Q: What does optB88-vdW give for tetragonal CaPt2AlSi(100) surface (#129) (t_film = 8.3 Å) (remark: doubtful: it includes the strain energy of another functional's geometry)?
A: The γ_surf is 1.27 J m-2.

Task: estimate the DFT-HSE06 result for tetragonal Ru2NiCu(110) surface (#123) (t_film = 9.0 Å) (remark: doubtful: it includes the strain energy of another functional's geometry).
Answer: γ_surf 2.63 J m-2

Q: What does DFT-r2SCAN give for rhombohedral Au4In2Sb(10-11) surface (#166) (t_film = 15.6 Å)?
A: The γ_surf is 0.47 J m-2.

Q: What does DFT-HSE06 give for trigonal CoPdSb2(10-10) surface (#164) (t_film = 10.3 Å) (remark: doubtful: it includes the strain energy of another functional's geometry)?
A: The γ_surf is 0.90 J m-2.

Q: What does DFT-r2SCAN give for tetragonal Nb5WMn4(110) surface (#123) (t_film = 4.3 Å)?
A: The γ_surf is 2.74 J m-2.

Q: What does DFT-PBEsol give for rhombohedral Sc4Ir2Si(11-20) surface (#166) (t_film = 11.3 Å)?
A: The γ_surf is 1.48 J m-2.

Q: What does MACE-MPA-0 (machine-learned potential) give for rhombohedral Ta3W3Mo(11-20) surface (#160) (t_film = 4.5 Å)?
A: The γ_surf is 2.78 J m-2.

Task: estimate the DFT-PBEsol result for tetragonal Ta5Nb4Ru(110) surface (#123) (t_film = 9.1 Å).
Answer: γ_surf 2.55 J m-2

Q: What does HISS give for trigonal Cd2HgSSe2(11-20) surface (#156) (t_film = 6.4 Å) (remark: doubtful: it includes the strain energy of another functional's geometry)?
A: The γ_surf is 0.35 J m-2.

Task: estimate the DFT-r2SCAN result for orthorhombic FeNi5(010) surface (#65) (t_film = 5.2 Å) (remark: doubtful: it includes the strain energy of another functional's geometry).
Answer: γ_surf 2.50 J m-2

Task: estimate the DFT-r2SCAN result for hexagonal TaIrAl(10-10) surface (#189) (t_film = 6.4 Å).
Answer: γ_surf 2.71 J m-2

Q: What does DFT-PBEsol give for monoclinic CsRbBi2S4(100) surface (#5) (t_film = 19.6 Å)?
A: The γ_surf is 0.19 J m-2.

Q: What does DFT-PBEsol give for orthorhombic Ga3As2Sb(110) surface (#36) (t_film = 12.1 Å)?
A: The γ_surf is 0.53 J m-2.

Task: estimate the PET-OMat-S (machine-learned potential) result for tetragonal Ni4Au3(101) surface (#139) (t_film = 8.2 Å).
Answer: γ_surf 1.42 J m-2

Q: What does r²SCAN+rVV10 give for the (101) surface of LaTa2Fe3 (P4/mmm) (11.6 Å film)?
A: The γ_surf is 2.73 J m-2.

Task: estimate the DFT-r2SCAN result for the (010) surface of Sr3In4Al2 (C2/m) (4.9 Å film).
Answer: γ_surf 0.76 J m-2

Task: estimate the DFT-r2SCAN result for rhombohedral YNi2Ga(11-20) surface (#166) (t_film = 12.3 Å).
Answer: γ_surf 1.67 J m-2

Task: estimate the DFT-PBEsol result for monoclinic Pd4Cu3Sn2(100) surface (#12) (t_film = 8.0 Å).
Answer: γ_surf 1.49 J m-2

Task: estimate the DFT-HSE06 result for trigonal CsScCdBr6(11-20) surface (#149) (t_film = 10.5 Å) (remark: doubtful: it includes the strain energy of another functional's geometry).
Answer: γ_surf 0.13 J m-2

Q: What does DFT-PBEsol give for the (110) surface of VCrRuGa (F-43m) (6.3 Å film) (remark: doubtful)?
A: The γ_surf is 2.31 J m-2.

Task: estimate the PET-OMat-S (machine-learned potential) result for tetragonal WCoNi2(100) surface (#139) (t_film = 5.2 Å).
Answer: γ_surf 2.95 J m-2

Q: What does DFT-PBEsol give for orthorhombic Hg2Zn3S2Te3(100) surface (#44) (t_film = 8.4 Å)?
A: The γ_surf is 0.22 J m-2.

Q: What does DFT-r2SCAN give for hexagonal ScAgGa(11-20) surface (#194) (t_film = 8.9 Å)?
A: The γ_surf is 1.42 J m-2.

Task: estimate the DFT-r2SCAN result for tetragonal Ta3Mo5(100) surface (#107) (t_film = 4.5 Å).
Answer: γ_surf 2.96 J m-2

Task: estimate the HISS result for the (010) surface of CaAg2GeF8 (Cmmm) (7.6 Å film) (remark: doubtful: it includes the strain energy of another functional's geometry).
Answer: γ_surf 0.06 J m-2

Q: What does MACE-MPA-0 (machine-learned potential) give for monoclinic MgHgS2(010) surface (#8) (t_film = 10.3 Å)?
A: The γ_surf is 0.33 J m-2.

Q: What does DFT-r2SCAN give for the (010) surface of Ca2AuGa (Amm2) (8.2 Å film)?
A: The γ_surf is 0.77 J m-2.

Q: What does DFT (LDA) give for rhombohedral YAgOSe(11-20) surface (#166) (t_film = 3.9 Å) (remark: doubtful: it includes the strain energy of another functional's geometry)?
A: The γ_surf is 0.76 J m-2.

Q: What does HISS+SOC give for orthorhombic BaSrMgAs2(110) surface (#36) (t_film = 13.1 Å) (remark: doubtful: it includes the strain energy of another functional's geometry)?
A: The γ_surf is 0.90 J m-2.

Q: What does DFT-PBEsol give for the (100) surface of HfTaC2 (P4/nmm) (9.6 Å film)?
A: The γ_surf is 3.69 J m-2.

Task: estimate the AM05 result for hexagonal YRh2Sn(10-10) surface (#194) (t_film = 7.7 Å) (remark: doubtful: it includes the strain energy of another functional's geometry).
Answer: γ_surf 1.81 J m-2

Task: estimate the EAM (force field) result for orthorhombic Ti2PtAl3(010) surface (#65) (t_film = 12.0 Å).
Answer: γ_surf 1.11 J m-2